r2SCAN gives LiZnSb (lithium zinc antimonide) in F-43m an E_form of the lowest-energy stoichiometric antisite pair of 0.75 eV. r2SCAN predicts that In2SeTe in P-6m2 has an E_form of the lowest-energy stoichiometric antisite pair of 1.98 eV.